Calculated properties

Compound & Case & Method & Remark & Result \\
\hline
CH$_{2}$CH(CH)O* dissociation to CHCH(CH)O* + H* at the (100) surface of iridium & - & optB88-vdW//rev-vdW-DF2 & not checked against measurements & ΔE of reaction with adsorbates at infinite separation 0.03 eV \\
reaction AlH(N(CH3)2)2* → Al(N(CH3)2)2* + H* on Al-terminated Ni2Al3(10-11) & - & optB88-vdW//rev-vdW-DF2 & this method puts whole depositions too far uphill & ΔE of reaction with adsorbates at infinite separation 0.42 eV \\
reaction Ru(dmpd)2* + H* → Ru(dmpd)* + Hdmpd* on Ru(0001) & Hdmpd: 2,4-dimethyl-1,3-pentadiene, dmpd: 2,4-dimethylpentadienyl & r²SCAN+rVV10//rev-vdW-DF2 & this method puts whole depositions too far uphill & ΔE of reaction with adsorbates at infinite separation -2.69 eV \\
reaction SiIOC(CH$_{3}$)(CHC(CH$_{3}$)(O))* ⟶ acac* + SiI* on a NiSi(010) slab terminated by Ni and Si (cell axes ordered b < a < c) & acac: acetylacetonate & rev-vdW-DF2 & not checked against measurements & ΔE of reaction with adsorbates at infinite separation -0.29 eV \\
cyclo[C(CHCH$_{2}$)CH(O)CHCHCH]* → cyclo[C(CHCH)CH(O)CHCHCH]* + H* on Rh(100) & - & optB88-vdW//rev-vdW-DF2 & not checked against measurements & ΔE of reaction with adsorbates at infinite separation 0.08 eV \\
the reaction Co(CH2CHCH2)(CO)* → Co(CH2CHCH2)* + CO* on Co/Si-terminated CoSi2(110) & - & RPBE//rev-vdW-DF2 & this method puts whole depositions too far uphill & ΔE of reaction with adsorbates at infinite separation -1.06 eV \\
threefold-coordinated (sp²) amorphous BN & reaction B-N + HBr → B-Br + H-N of one molecule with one B-N bond, avg. over 3 typical bond sites & PBE0-D3(BJ) on r²SCAN+rVV10 geometries & the same calculation in r2SCAN+rVV10 missed its lab check on reaction energies; the glass is a bond-switching model; many such bonds gave no path; at some sites the attacked bond doesn't fully break & ΔE$_{rxn}$ (vs. free molecule + empty glass, negative = favourable) 1.30 eV \\
otherwise uncovered germanium (001) surface with 2×1 periodicity & reaction SiH2Cl* → SiHCl* + H* (decomposition of an adsorbed fragment; the group's H moves to a surface Ge atom that is three or more bonds from its site, and its Si atom bonds to a surface Ge atom that is two bonds from its site) at the two atoms of one dimer (Ge-SiH2Cl and Ge-Cl), in-plane supercell area 2.56 nm² & HSE06-D3(BJ)//r²SCAN+rVV10 & not checked against measurements; the reference surface relaxed to a lower form & reaction energy into the product at the optimal site identified -0.14 eV \\
AlH(CH$_{3}$)$_{2}$Cl* → AlH(CH$_{3}$)$_{2}$* + Cl* on η2-CuAl(001) (Al/Cu-terminated, axis convention b < c < a) & - & r²SCAN+rVV10//rev-vdW-DF2 & this method puts whole depositions too far uphill & ΔE of reaction with adsorbates at infinite separation -0.15 eV \\
hydroxylated (0001) slab of hexagonal La$_{2}$O$_{3}$ bearing 10.0 OH per square nanometer of surface & reaction O-H* + O-Zr(C5H5)(NMe2)2* → (O)2Zr(C5H5)(NMe2)* + HNMe2 (later ligand exchange; following O-H* + ZrCp(NMe2)3 → O-Zr(C5H5)(NMe2)2* + HNMe2; the grafted Zr is bonded to one O and one OH of the surface), in-plane supercell area 1.20 nm² & r²SCAN+rVV10 & not checked against measurements; may be largely strain; other bonds change too & ΔE$_{rxn}$ (separated products) 0.46 eV; ΔE$_{rxn}$ (adsorbed products, before desorption) -0.25 eV; product desorption energy 0.71 eV \\
the reaction Zn(C2H5)F* → Zn(C2H5)* + F* on Pt(111) & - & rev-vdW-DF2 & this method puts whole depositions too far uphill & ΔE of reaction with adsorbates at infinite separation 0.32 eV \\
formation of adsorbed CH$_{3}$CH(CH$_{3}$)CH$_{3}$ from Al(CH$_{3}$CH(CH$_{2}$)CH$_{3}$)* and H*, leaving Al*, on the Al-terminated NiAl(100) facet & - & rev-vdW-DF2 & this method puts whole depositions too far uphill & ΔE of reaction with adsorbates at infinite separation 0.27 eV \\